Calculated properties

Ta6FeIr (Pm-3) was studied in PBEsol, where its ω_max(Γ) of the simulation cell equals 276.4 1/cm, its ν (Hill average) equals 0.293, its longitudinal sound speed in the polycrystalline material equals 4.890 km s⁻¹, its v_t (polycrystal) equals 2.646 km s⁻¹ and its Debye temperature (elastic) equals 346.7 K.
Li3Zn5Ag6 (Amm2) was studied in PET-OMAD-S (machine-learned potential), where its ω_max(Γ) of the simulation cell equals 403.6 1/cm and its alloy formation enthalpy from the I4/mmm parent compounds Li4Ag3 and Zn4Ag3 equals -44.64 meV atom⁻¹.
CaMgNbN3 (C2) was studied in SevenNet-0 (machine-learned potential), where its ω_max(Γ) of the simulation cell equals 759.1 1/cm.
Within PET-OMat-S (machine-learned potential), ordered Sn2CdTe1.5S1.5 (Amm2) is found to have an ω_max(Γ) of the simulation cell of 210.4 1/cm.
Within r2SCAN, MnFeCo4Ni4 (Pmm2) (remark: doubtful) is found to have an ω_max(Γ) of the simulation cell of 295.2 1/cm and an alloy formation enthalpy from the Pmmm parent compounds MnFe5Ni4 and MnCo5Ni4 of 18.42 meV atom⁻¹.
Fe6Co6NiPt (Amm2) was studied in SevenNet-0 (machine-learned potential), where its ω_max(Γ) of the simulation cell equals 255.2 1/cm.
Y4BiTe3 (Cmmm) was studied in PET-MAD-S 1.6 (machine-learned potential), where its ω_max(Γ) of the simulation cell equals 160.5 1/cm.
TiSnPtSe6 (P312) was studied in vdW-DF2, where its ω_max(Γ) of the simulation cell equals 196.9 1/cm.
ordered Al0.25In0.25Ga0.5P0.25Sb0.75 (Pm) was studied in LDA, where its ω_max(Γ) of the simulation cell equals 371.5 1/cm.
Tl2VCl3F3 (Fmm2) was studied in PET-OMat-S (machine-learned potential), where its ω_max(Γ) of the simulation cell equals 673.7 1/cm.
ordered Sc0.25Ga0.25Al0.25In0.25N (Pm) was studied in r2SCAN, where its ω_max(Γ) of the simulation cell equals 702.0 1/cm and its alloy formation enthalpy from the Pm parent compounds ScGaAl2N4 and ScGaIn2N4 equals 51.27 meV atom⁻¹.
Ca5Ir3S4O8 (Amm2) was studied in r2SCAN (remark: doubtful), where its ω_max(Γ) of the simulation cell equals 608.8 1/cm, its maximum local spin moment equals 0.616 Bohr magnetons and its alloy formation enthalpy from the P-62m parent compounds Ca5Ir3O12 and Ca5Ir3S12 equals 151.4 meV atom⁻¹.